Calculated properties

formula  space group  system  functional  result
rhombohedral SnBaNa2Cl6  R3  -  PET-OMAD-S (machine-learned potential)  bulk modulus K 21 GPa
rhombohedral Mo3N2  R-3m  -  DFT-r2SCAN  formation energy -0.42 eV/atom
monoclinic Sn5GeSi3C  Cm  -  DFT (LDA)  density of states within about 0.2 eV of the Fermi energy 0.045 states/eV per atom
hexagonal Zn3PdPt2Zr3  P-62m  -  OFR2  density of states within about 0.2 eV of the Fermi energy 0.636 states/eV per atom
rhombohedral ordered Mg0.5Hg0.5O  R-3m  -  LAK  volume 13.8 Å3/atom
rhombohedral ordered ZnS0.25Se0.75  R3m  -  Stillinger-Weber (force field)  volume 22.1 Å3/atom
monoclinic HgCu2Cl2Br2  C2  -  DFT-PBEsol  theoretical band-gap energy 0.15 eV
Zr2SnS2Se4  P3m1  -1.2% uniaxial strain along [11-20]  r²SCAN+D3(BJ)  volume 24.6 Å3/atom
rhombohedral Ga2Cd2O5  R3m  -  PBEsol+U  volume 12.5 Å3/atom
monoclinic Cd2Si2PSbAs2  C2  -  SG4  speed of sound (shear waves, polycrystal) 2.430 km s⁻¹; Θ_D (elastic) 279.7 K
In3TeS2  C2/m  -  r²SCAN+rVV10  CBM effective mass 0.15 m_0
monoclinic AgYTe2  P2/m  -  DFT-PBEsol  bulk modulus K 40 GPa
CuAl2-type FeGe2  -  -1.6% uniaxial strain along [001]  PET-OMat-S (machine-learned potential)  lowest zone-centre optic mode frequency (negative when imaginary) 138.2 cm-1
tetragonal LuYPSbO8  I-4m2  -  DFT-PBEsol  CBM effective mass 0.58 m_0
rhombohedral Rh4PtIr3  R-3m  -  DFT-HSE06  formation energy 0.01 eV/atom
La2PtAu  Amm2  -  PET-MAD-S 1.6 (machine-learned potential)  isotropic shear modulus μ (Hill approximation) 19.28 GPa; E_VRH 52.98 GPa; Hill-averaged Poisson ratio 0.374; longitudinal wave velocity of the polycrystalline aggregate 3.009 km s⁻¹; speed of sound (shear waves, polycrystal) 1.350 km s⁻¹; Θ_D (elastic) 152.5 K